r2SCAN meta-GGA run on AgGaSe2 [P-4m2], +1.6% uniaxial strain parallel to [110] finished: mean transverse strain = -0.654 %